First-principles data

We ran HSE06 ΔSCF on r²SCAN geometries on an O atom (of a hydroxyl; neighbours Ga at 2.12 Å (which has 5 O), In at 2.23 Å (6 O), In at 2.27 Å (5 O); H at 0.964 Å; 0.96 Å from the defect) at interstitial H (charge +1; as a hydroxyl; nearest metals In at 2.6 Å, Ga at 2.6 Å, In at 3.0 Å, Ga at 3.0 Å and Zn at 3.5 Å) in a-InGaZnO4 (low density, 5.53 g/cc) (remark: a learned potential made the glass; includes a lasting rearrangement of the glass; without the cell's charged background, about 0.2 eV higher per unit of positive charge) and found that its O 1s core-level binding energy shift relative to the O average in the defect-free film is 1.55 eV.

When an O atom (in C2F3O2; bonded to C, and to Si of the surface) of reacted CF3COOH (split into C2F3O2 (on Si) and H (on O)) on dried a-SiO2 slab with a free OH coverage of 1.4 nm⁻² and strained Si exposed at the surface (coverage 0.69 per nm²) is calculated with HSE06 ΔSCF on r²SCAN+rVV10 geometries (remark: not checked against measurements; one small patch, and a learned potential made the glass; the surface is metastable, as it has a lower form; other products may be lower), the ΔE_B(O 1s) relative to C-bonded O in CF3COOH gas is 0.32 eV.

When an O atom (bonded to 2 Si at 1.60 to 1.68 Å with an angle of 154°; 2.5 Å from the defect's centre; 0.3 Å into the amorphous SiO2 from the interface) at a regular Si-Si bond with added F (charge -1; 1.2 Å into the Si from the interface) in a stack of nitrided SiO2/Si(001) is calculated with r²SCAN ΔSCF on HSE06 geometries (remark: atoms' shifts narrowly missed their lab check; one small model of the interface; atoms move off their sites), the ΔE_B(O 1s) relative to the same atom in the defect-free system is -0.75 eV.

We ran LAK ΔSCF on r²SCAN geometries on an O atom (neighbours Ga at 1.86 Å (which has 4 O), In at 2.12 Å (5 O), In at 2.28 Å (6 O), In at 2.47 Å (5 O); 2.33 Å from the defect) at interstitial H (charge -1; as H on metal; nearest metals In at 1.9 Å, Zn at 1.9 Å, Zn at 2.4 Å, In at 2.5 Å and Ga at 3.2 Å) in amorphous In-Ga-Zn oxide (In:Ga:Zn = 5:1:6) (remark: not checked against measurements; a learned potential made the glass; usually not the lowest form at this charge; without the cell's charged background, about 0.2 eV higher per unit of positive charge) and found that its O 1s core-level binding energy shift relative to the O average in the defect-free film is 0.20 eV.

We ran r²SCAN ΔSCF on HSE06 geometries on an O atom (bonded to 2 Hf at 1.92 to 1.97 Å with an angle of 154°; 5.1 Å into the amorphous HfO2 from the interface) in a stack of HfO2 on Si(001) (remark: atoms' shifts narrowly missed their lab check; one small model of the interface) and found that its O 1s core-electron binding energy shift (ΔCEBE), with the a-HfO2 interior average set to zero is -0.98 eV.

We ran HSE06 ΔSCF on an O atom (bonded to 2 Si at 1.60 to 1.61 Å with an angle of 166°; 2.5 Å from the defect's centre; 0.4 Å into the amorphous SiO2 from the interface) at interstitial O (charge 0; 0.3 Å into the Si0.75Ge0.25 from the interface) in a stack of SiO2 on Si0.75Ge0.25(110) pseudomorphic to Si (remark: atoms' shifts narrowly missed their lab check; one small model of the interface) and found that its O 1s chemical shift from the average binding energy in the bulk-like region of the amorphous SiO2 in the absence of the defect is -0.80 eV.

When an O atom (bonded to 3 Hf at 2.00 to 2.11 Å; 3.8 Å from the defect's centre; 4.4 Å into the amorphous HfO2 from the interface) at an O dangling bond (backed by three Hf) (charge -1; 2.0 Å into the amorphous HfO2 from the interface) in a stack of amorphous HfO2 film on a monolayer of WS2 is calculated with r²SCAN ΔSCF on HSE06+D3(BJ) geometries (remark: atoms' shifts narrowly missed their lab check; one small model of the interface), the ΔE_B(O 1s) relative to the same atom in the defect-free system is -0.31 eV.

When an O atom (bonded to 1 Si at 1.62 Å and 2 Zr at 2.20 to 2.28 Å; at the interface) in a stack of monoclinic-phase (001) ZrO2 on top of a-SiO2 is calculated with r²SCAN ΔSCF on HSE06 geometries (remark: atoms' shifts narrowly missed their lab check; one small model of the interface), the ΔBE of O 1s (reference: mean line inside monoclinic ZrO2) is 0.81 eV.